DFT results

1. Ti2CoAs (titanium cobalt arsenide) (P2_1/m): r2SCAN distance between the nearest cobalt and arsenic atoms 2.37 Å, distance between the nearest titanium and cobalt atoms 2.44 Å
2. intermetallic Nb3Rh2In3 (P-62m): r2SCAN distance between the nearest niobium and rhodium atoms 2.74 Å, distance between the nearest rhodium and indium atoms 2.93 Å
3. Rb4Co2S5 (rubidium cobalt sulfide) (P-1): r²SCAN+rVV10 distance between the nearest cobalt and sulfur atoms 2.16 Å, distance between the nearest rubidium and sulfur atoms 3.14 Å
4. C14H11N3O4 (P2_1): r²SCAN+rVV10 distance between the nearest hydrogen and nitrogen atoms 1.04 Å, distance between the nearest carbon and hydrogen atoms 1.08 Å, distance between the nearest oxygen and nitrogen atoms 1.23 Å, distance between the nearest carbon and oxygen atoms 1.25 Å, distance between the nearest carbon and nitrogen atoms 1.32 Å, shortest C–C distance 1.39 Å
5. Sn4Sb2P (R-3m): r²SCAN+rVV10 distance between the nearest tin and phosphorus atoms 2.83 Å, distance between the nearest tin and antimony atoms 2.91 Å
6. Nb2RhCu (P4/mmm): r2SCAN shortest Nb–Nb distance 2.76 Å, distance between the nearest rhodium and copper atoms 2.76 Å
7. CsNaPaCl6 (P-31c): r²SCAN+rVV10 distance between the nearest protactinium and chlorine atoms 2.65 Å, distance between the nearest sodium and chlorine atoms 2.77 Å, distance between the nearest cesium and chlorine atoms 3.43 Å
8. La4InSnN (lanthanum indium tin nitride) (Cmcm): r2SCAN distance between the nearest lanthanum and nitrogen atoms 2.51 Å, distance between the nearest lanthanum and tin atoms 3.24 Å, distance between the nearest lanthanum and indium atoms 3.41 Å
9. La6AuSi2 (lanthanum gold silicide) (Immm): r2SCAN shortest Si–Si distance 2.38 Å, distance between the nearest lanthanum and silicon atoms 3.06 Å, distance between the nearest lanthanum and gold atoms 3.19 Å
10. BaOsH9 (P63/mmc): r2SCAN distance between the nearest osmium and hydrogen atoms 1.67 Å, distance between the nearest barium and hydrogen atoms 2.70 Å
11. Na2CdPuS4 (P2/m): r2SCAN distance between the nearest plutonium and sulfur atoms 2.68 Å, distance between the nearest cadmium and sulfur atoms 2.73 Å, distance between the nearest sodium and sulfur atoms 2.83 Å
12. intermetallic Mg2Pd9Ag (P4/mmm): r2SCAN distance between the nearest magnesium and palladium atoms 2.77 Å, shortest Pd–Pd distance 2.77 Å, distance between the nearest palladium and silver atoms 2.79 Å
13. Ba2MnIrO6 (barium manganese iridium oxide) (Fm-3m): r²SCAN+U distance between the nearest iridium and oxygen atoms 1.94 Å, distance between the nearest manganese and oxygen atoms 2.14 Å, distance between the nearest barium and oxygen atoms 2.89 Å
14. intermetallic Au3Zn2Sn2 (C2/m): r2SCAN distance between the nearest gold and zinc atoms 2.66 Å, distance between the nearest gold and tin atoms 2.82 Å
15. CaMn8O16 (calcium manganese oxide) (Pc): r²SCAN+U distance between the nearest manganese and oxygen atoms 1.80 Å, distance between the nearest calcium and oxygen atoms 2.40 Å
16. intermetallic SrPdPtGa2 (P4/nmm): r2SCAN distance between the nearest platinum and gallium atoms 2.54 Å, distance between the nearest palladium and gallium atoms 2.55 Å, distance between the nearest strontium and platinum atoms 3.34 Å
17. RbWBr6 (rubidium tungsten bromide) (C2/c): r²SCAN+U+rVV10 distance between the nearest tungsten and bromine atoms 2.49 Å, distance between the nearest rubidium and bromine atoms 3.63 Å
18. MgInGe (magnesium indium germanide) (P-62m): r2SCAN distance between the nearest magnesium and germanium atoms 2.74 Å, distance between the nearest indium and germanium atoms 3.00 Å
19. K3UV2Se6 (potassium uranium vanadium selenide) (C2/m): r²SCAN+rVV10 distance between the nearest vanadium and selenium atoms 2.66 Å, distance between the nearest uranium and selenium atoms 2.80 Å, distance between the nearest potassium and selenium atoms 3.16 Å
20. Ni2InTe3 (P-3m1): r²SCAN+rVV10 distance between the nearest nickel and tellurium atoms 2.51 Å, distance between the nearest nickel and indium atoms 2.71 Å
21. Hf2Nb3Ge4 (hafnium niobium germanide) (Pnma): r2SCAN shortest Ge–Ge distance 2.57 Å, distance between the nearest niobium and germanium atoms 2.57 Å, distance between the nearest hafnium and germanium atoms 2.76 Å
22. marcasite-type FeSe2 (Pnnm): r2SCAN distance between the nearest iron and selenium atoms 2.36 Å
23. Ti4Ta2NbMo2 (P-1): r2SCAN distance between the nearest titanium and molybdenum atoms 2.68 Å, distance between the nearest tantalum and molybdenum atoms 2.69 Å, distance between the nearest tantalum and niobium atoms 2.80 Å
24. rock-salt NdS: r2SCAN distance between the nearest neodymium and sulfur atoms 2.88 Å
25. La3PdAl3Ge2 (P-62m): r2SCAN distance between the nearest palladium and aluminum atoms 2.75 Å, distance between the nearest aluminum and germanium atoms 2.94 Å, distance between the nearest lanthanum and palladium atoms 3.02 Å
26. intermetallic V5Re4 (I4/mmm): r2SCAN distance between the nearest vanadium and rhenium atoms 2.61 Å, shortest V–V distance 2.61 Å
27. Li3FeIrO5 (lithium iron iridium oxide) (P-1): r²SCAN+U distance between the nearest iron and oxygen atoms 1.94 Å, distance between the nearest iridium and oxygen atoms 2.00 Å, distance between the nearest lithium and oxygen atoms 2.00 Å
28. Ba2SrWO6 (barium strontium tungsten oxide) (Pn-3): r2SCAN distance between the nearest tungsten and oxygen atoms 1.93 Å, distance between the nearest strontium and oxygen atoms 2.42 Å, distance between the nearest barium and oxygen atoms 2.75 Å
29. Rb2Mg3S4 (Ibam): r²SCAN+rVV10 distance between the nearest magnesium and sulfur atoms 2.42 Å, distance between the nearest rubidium and sulfur atoms 3.45 Å
30. alpha-InI3O9: r2SCAN distance between the nearest iodine and oxygen atoms 1.78 Å, distance between the nearest indium and oxygen atoms 2.15 Å
31. C24H18N10O10 (P-1): r²SCAN+rVV10 shortest C–C distance 1.38 Å
32. Sc5Ga2As2 (Cmce): r2SCAN shortest Ga–Ga distance 2.57 Å, distance between the nearest scandium and arsenic atoms 2.80 Å